{"formula": "Cl at the Σ7(321)[-111] symmetric tilt GB in bcc Mo", "case": "interstitial dopant, areal concentration 5.38×10¹⁸ m⁻²", "xc": "PBEsol + Landauer transport", "remark": "the same calculation in r2SCAN missed its lab check on pure metals' clean boundaries; the solute changed the boundary's structure; may not be converged", "excess specific resistance relative to the clean boundary [fΩ m²]": 0.296, "AR [fΩ m²]": 1.03, "mean reflection coefficient for electrons [%]": 56.0, "area-normalized Landauer conductance [×10¹⁵ S/m²]": 0.5417}
{"formula": "O at the Σ7 (111) twist grain boundary in fcc Cu", "case": "interstitial dopant, areal concentration 0.86×10¹⁸ m⁻²", "xc": "r²SCAN + Landauer transport", "remark": "this method missed its lab check on pure metals' clean boundaries; the solute changed the boundary's structure; may not be converged", "excess specific resistance relative to the clean boundary [fΩ m²]": 0.076, "AR [fΩ m²]": 0.180, "mean reflection coefficient for electrons [%]": 16.7, "area-normalized Landauer conductance [×10¹⁵ S/m²]": 0.9288}